DFT results

Formula & Symmetry & Functional & Result \\
\hline
Ca2La4Pd5Pt & I4/mmm & DFT (r2SCAN) & formation energy -0.82 eV/atom \\
Ni2CuAl & No. 47 & MS-B86bl & volume 11.3 Å³/atom \\